{"compound": "PbBi6S10", "space_group": "R-3m", "method": "r2SCAN+rVV10", "computed E_gap [eV]": 0.93}
{"compound": "Cu₃FeSe₄", "space_group": "P4̄3m", "method": "HSE06", "computed E_gap [eV]": 0.00}
{"compound": "TaPd₁₅Sn₄", "space_group": "P4/mmm", "method": "r2SCAN", "computed E_gap [eV]": 0.00}
{"compound": "CsFePO₄·6H₂O", "space_group": "Imm2", "method": "r2SCAN+U", "computed E_gap [eV]": 3.14}
{"compound": "Cs₂KTlCl₄", "space_group": "P2/m", "method": "HSE06", "computed E_gap [eV]": 4.85}
{"compound": "YbPb₂P₂", "space_group": "R3̄m", "method": "HSE06", "computed E_gap [eV]": 0.00}
{"compound": "Co₄Ga₃Ge", "space_group": "P4/mmm", "method": "r2SCAN", "computed E_gap [eV]": 0.00}
{"compound": "Rb₃AgSe₄", "space_group": "Immm", "method": "HSE06", "computed E_gap [eV]": 0.37}
{"compound": "ScZrPdAu", "space_group": "F4̄3m", "method": "r2SCAN", "computed E_gap [eV]": 0.00}
{"compound": "Ag₃(AsO₄)₂", "space_group": "P1̄", "method": "HSE06", "computed E_gap [eV]": 0.00}
{"compound": "Sr₂CaPt₇Si₂", "space_group": "R3̄m", "method": "r2SCAN", "computed E_gap [eV]": 0.00}
{"compound": "K6ZnP5", "space_group": "Pmmn", "method": "HSE06", "computed E_gap [eV]": 0.00}
{"compound": "RbNa₃Cu₂As₂", "space_group": "Pm", "method": "r2SCAN", "computed E_gap [eV]": 0.61}
{"compound": "RbSbCl₂F₂", "space_group": "P2/c", "method": "HSE06", "computed E_gap [eV]": 4.56}
{"compound": "AsSeS", "space_group": "P2₁", "method": "HSE06", "computed E_gap [eV]": 1.96}
{"compound": "ordered Li₂Te₀.₅S₀.₅", "space_group": "P4/mmm", "method": "HSE06", "computed E_gap [eV]": 3.08}